First-principles data

| Crystal | Space group | Functional | Electronic density of states near the Fermi level (within about 0.2 eV) [states/eV per atom] |
|---|---|---|---|
| Al4N2PAs | R3m | GGA-PBEsol | 0.123 |